First-principles data

| crystal | symmetry | method | theoretical lowest direct bandgap [eV] |
|---|---|---|---|
| AlB$_{2}$P$_{3}$ | Cmcm, orthorhombic | rev-vdW-DF2 | 0.781 |